Calculated properties

[ωB97M-V//r2SCAN+rVV10] (-111) crystal plane of beta-phase ZrF4, as a surface, reaction Zr* + 4 F* + 3 SiH4(g) → Zr vacancy + ZrH3F(g) + 3 SiH3F(g) at a top Zr atom (originally bonded to 6 F), simulation cell with a 1.80 nm² cross-section parallel to the surface (remark: r2SCAN+rVV10 missed its lab check on which materials etch): overall reaction energy, normalised to the number of atoms removed = 6.15 eV
[ωB97M-V//r2SCAN+rVV10] GaF3(01-12) at its fivefold site, reaction Ga* + 3 F* + 2 THF(g) → Ga vacancy + GaF3(THF)2(g) at a top Ga atom (originally bonded to 5 F), 2.01 nm² cell (remark: not checked against measurements): overall reaction energy, normalised to the number of atoms removed = 2.26 eV
[ωB97M-V//r2SCAN+rVV10] fluorinated (-111) surface of monoclinic HfO2 with 18.3 F atoms per nm², reaction Hf* + 4 F* + 2 NH3(g) → Hf vacancy + HfF2(NH2)2(g) + 2 HF(g) at a top Hf atom (originally bonded to 6 F; already out on the surface, 6.3 Å from its lattice site), rebuilt surface geometry, in-plane cell area 1.31 nm² (remark: r2SCAN+rVV10 missed its lab check on which materials etch; the surface has many rebuilt forms, and lower ones may exist; the surface is metastable, as it has a lower form): overall reaction energy, normalised to the number of atoms removed = 4.90 eV
[rev-vdW-DF2//r2SCAN+rVV10] LaCl3(10-10), reaction La* + 3 Cl* + 3 HI(g) → La vacancy + LaI3(g) + 3 HCl(g) at a top La atom (originally bonded to 8 Cl), 1.96 nm² cell (remark: r2SCAN+rVV10 missed its lab check on which materials etch): overall reaction energy, normalised to the number of atoms removed = 4.70 eV
[r2SCAN+rVV10] α-phase AlF3(11-20), reaction Al* + 3 F* + 2 Zn(C2H5)2(g) → Al vacancy + AlF(C2H5)2(g) + 2 ZnF(C2H5)(g) at a top Al atom (originally bonded to 5 F), simulation cell with a 1.39 nm² cross-section parallel to the surface (remark: this method missed its lab check on which materials etch): overall reaction energy, normalised to the number of atoms removed = 5.65 eV